Computed values

Cd3Sc3Sb3SeS2 [Cm, monoclinic]; HSE; Sb-site bond length averaged over the 4 nearest neighbours 2.792 angstrom
KZrSbO5 [C2/c, monoclinic]; r²SCAN; Sb-site bond length averaged over the 4 nearest neighbours 1.877 angstrom